We ran HSE06 (partly with r2SCAN force constants) + T-matrix and Boltzmann transport on a substitutional O impurity at the C site in 4H-SiC (#186) (4H structure, h site of the C sublattice, defect charge +2, scattering by free carriers omitted, mean over directions) (remark: the same calculation in r2SCAN missed its lab check on dopants that give free carriers; the defect's scattering is probably a little low) and found that its lattice thermal conductivity at 300 K (1e17 defects/cm³) is 471 W/(m K), its lattice thermal conductivity at 300 K (1e18 defects/cm³) is 462 W/(m K), its lattice thermal conductivity at 300 K (1e19 defects/cm³) is 407 W/(m K), its lattice thermal conductivity at 300 K (1e20 defects/cm³) is 260 W/(m K) and its lattice thermal conductivity at 300 K (1e21 defects/cm³) is 119 W/(m K).

We ran HSE06 (partly with r2SCAN force constants) + T-matrix and Boltzmann transport on H in an interstitial position in diamond cubic Si (#227) (charge state -1, free-carrier scattering neglected, defect concentration 1 × 10²⁰ cm⁻³) (remark: the same calculation in r2SCAN missed its lab check on dopants that give free carriers; from a small supercell, whose images affect the defect strongly) and found that its lattice thermal conductivity at 300 K (free paths limited by boundaries to 20 nm) is 15.3 W/(m K), its lattice thermal conductivity at 300 K (free paths limited by boundaries to 100 nm) is 33.3 W/(m K) and its lattice thermal conductivity at 300 K (free paths limited by boundaries to 1000 nm) is 63.5 W/(m K).